DFT results

[one-shot HSE06 on r2SCAN+rVV10 orbitals and geometries] freestanding (011)-oriented ZrO2 thin film 8 cation layers thick, cut from the ferroelectric orthorhombic Pca2_1 phase, polar axis c, 1×2 cell, with 1 × (OH⁻ added on the positive face and H⁺ added on the negative face) per 76 Å² cell (remark: not checked against measurements; sensitive to the arrangement of H; the k-mesh can miss a band edge): ionization energy I at the face with positive polarization charge = 7.18 eV, IP (P⁻ surface) = 7.27 eV, electron affinity (EA) on the face with positive polarisation charge = 1.99 eV, depth of the conduction band minimum below the vacuum level of the negative polar face = 2.08 eV, calculated band gap (counting any surface states) = 5.20 eV
[one-shot HSE06 on r2SCAN+rVV10 orbitals and geometries] freestanding (011)-oriented HfO2 thin film 6 cation layers thick, cut from the ferroelectric orthorhombic Pca2_1 phase, polar axis c, with 3 H2O taken up on each face and 1 × (H⁺ taken off on the positive face and H⁺ added on the negative face) per 37 Å² cell (remark: not checked against measurements; some molecules are loosely bound and turn easily; sensitive to the arrangement of H; the k-mesh can miss a band edge): ionization energy I at the face with positive polarization charge = 7.26 eV, IP (P⁻ surface) = 7.47 eV, electron affinity (EA) on the face with positive polarisation charge = 0.88 eV, depth of the conduction band minimum below the vacuum level of the negative polar face = 1.09 eV, calculated band gap (counting any surface states) = 6.38 eV
[r2SCAN+rVV10] T-phase (P42/nmc) Hf0.5Zr0.5O2 (100) film with 8 layers of metal ions and vacuum on both sides, indexed on a 3.6 × 3.6 × 5.2 Å cell, Hf and Zr in alternate planes, with 5 H2O taken up on each face per 37 Å² cell (remark: not checked against measurements; some molecules are loosely bound and turn easily; sensitive to the arrangement of H; the k-mesh can miss a band edge): ionization energy of the surface with the higher vacuum level = 6.13 eV, IP (surface with the lower vacuum level) = 5.46 eV, E_EA on the high-vacuum-level side of the film = 1.44 eV, depth of the conduction band minimum below the lower of the two surface vacuum levels = 0.77 eV, calculated band gap (counting any surface states) = 4.69 eV
[HSE06 on r2SCAN+rVV10 geometries] freestanding anatase-phase (I41/amd) TiO2 nanosheet with (112) faces and 6 cation layers, with 1 × (O added as a peroxide) on each face per 29 Å² cell (remark: not checked against measurements; the k-mesh can miss a band edge): IP (average of both sides) = 8.91 eV, E_ea averaged over the two sides = 5.14 eV, calculated band gap (counting any surface states) = 3.76 eV
[one-shot HSE06 on r2SCAN+rVV10 orbitals and geometries] isolated slab of 4 cation layers cleaved from bulk rutile GeO2 (P42/mnm) along the (110) plane, 2×1 cell, with 1 H2O taken up on each face per 36 Å² cell (remark: not checked against measurements; sensitive to the arrangement of H; the k-mesh can miss a band edge): IP (average of both sides) = 8.17 eV, E_ea averaged over the two sides = 4.43 eV, calculated band gap (counting any surface states) = 3.74 eV